Computed values

HISS gives a Si dangling bond (backed by three Si, a model of the Pb1 centre) near the interface of SiO2 on Si(001) (0.6 Å into the Si from interface 2, total charge 0, reaction: Si-H + H2O → Si-OH + H2) (remark: one path at one site in one model; not checked against measurements) an initial-state energy relative to the isolated neutral passivated site and gas-phase H2O of 0.12 eV and a TS energy vs. isolated neutral passivated site + H2O(g) of 1.76 eV.
r2SCAN+rVV10 predicts that near-interface trivalent silicon (two N back bonds, one O back bond), Si4O5N2 on Si(001) (4.1 Å into the amorphous Si4O5N2 from interface 1, total charge 0, reaction: Si-Cl + H2O → Si-OH + HCl) (remark: one path at one site in one model; an end point may not be fully relaxed; the path dips below its start; not checked against measurements) has an initial-state energy relative to the isolated neutral passivated site and gas-phase H2O of -0.46 eV.
r2SCAN+rVV10 predicts that DB_Si (Ge2O back-bond configuration) near the Si0.75Ge0.25(001)/SiO2/HfO2 interface (Si0.75Ge0.25 at the in-plane lattice constant of Si) (0.4 Å into the Si0.75Ge0.25 from interface 4, the lower (001) face of Si0.75Ge0.25 against SiO2, total charge 0, reaction: Si-F + H2O → Si-OH + HF) (remark: one path at one site in one model; not checked against measurements) has an initial-state energy relative to the isolated neutral passivated site and gas-phase H2O of -1.73 eV, a TS energy vs. isolated neutral passivated site + H2O(g) of 0.78 eV and a FS energy vs. lone neutral passivated center and H2O(g) of 0.36 eV.
RPBE gives a Si dangling bond back-bonded to two O atoms and one Si atom near the SiO2/Si0.75Ge0.25(110) interface (Si0.75Ge0.25 strained to Si) (1.4 Å into the amorphous SiO2 from interface 1, total charge 0, reaction: Si-H + H2O → Si-OH + H2) (remark: one path at one site in one model; not checked against measurements) an initial-state energy relative to the isolated neutral passivated site and gas-phase H2O of 0.20 eV and a TS energy vs. isolated neutral passivated site + H2O(g) of 1.86 eV.
r2SCAN predicts that an As dangling bond (back-bonds to one As, one Ga and one In) near Al2O3 on In0.5Ga0.5As(001) with an As-terminated surface (1.3 Å into the In0.5Ga0.5As from interface 1, the upper As-terminated (001) face of In0.5Ga0.5As against Al2O3, total charge 0, reaction: As-H + H2O → As-OH + H2) (remark: one path at one site in one model; an end point may not be fully relaxed; not checked against measurements) has an initial-state energy relative to the isolated neutral passivated site and gas-phase H2O of -0.40 eV.
HSE06 predicts that a near-interface Ge dangling bond backed by three Ge, GeO2 on Ge(001) (0.9 Å into the Ge from interface 1, total charge 0, reaction: Ge-H + H2O → Ge-OH + H2) (remark: one path at one site in one model; not checked against measurements) has an initial-state energy relative to the isolated neutral passivated site and gas-phase H2O of 0.07 eV and a TS energy vs. isolated neutral passivated site + H2O(g) of 1.85 eV.
HSE06 predicts that a Si dangling bond bonded to two C atoms and one N atom near the interface between nitrided SiO2 and 4H-SiC(11-20) (0.6 Å into the 4H-SiC from interface 1, total charge 0, reaction: Si-F + H2O → Si-OH + HF) (remark: one path at one site in one model; an end point may not be fully relaxed; the path dips below its start; the reactants have a lower arrangement; not checked against measurements) has an initial-state energy relative to the isolated neutral passivated site and gas-phase H2O of 0.59 eV.
r2SCAN gives a Si dangling bond (backed by two Si and one O) near the interface of HfO2/SiO2 on Si(001) (0.6 Å into the Si from interface 1, the upper (001) face of Si against SiO2, total charge 0, reaction: Si-Cl + H2O → Si-OH + HCl) (remark: one path at one site in one model; the bonds that change differ from those named; not checked against measurements) an initial-state energy relative to the isolated neutral passivated site and gas-phase H2O of 1.70 eV, a TS energy vs. isolated neutral passivated site + H2O(g) of 2.17 eV and a FS energy vs. lone neutral passivated center and H2O(g) of -1.00 eV.
RPBE predicts that threefold-coordinated Si atom bonded to two Si and one O, close to the Al2O3/Si(001) interface (0.6 Å into the Si from interface 1, the upper (001) face of Si against Al2O3, total charge 0, reaction: Si-H + H2O → Si-OH + H2) (remark: one path at one site in one model; not checked against measurements) has an initial-state energy relative to the isolated neutral passivated site and gas-phase H2O of 0.51 eV, a TS energy vs. isolated neutral passivated site + H2O(g) of 1.73 eV and a FS energy vs. lone neutral passivated center and H2O(g) of 0.53 eV.
HSE06 gives a Si dangling bond (backed by two N and one O) near the interface of Si2N2O on Si(001) (3.5 Å into the amorphous Si2N2O from interface 1, total charge 0, reaction: Si-H + H2O → Si-OH + H2) (remark: one path at one site in one model; not checked against measurements) an initial-state energy relative to the isolated neutral passivated site and gas-phase H2O of 0.29 eV, a TS energy vs. isolated neutral passivated site + H2O(g) of 2.00 eV and a FS energy vs. lone neutral passivated center and H2O(g) of 0.21 eV.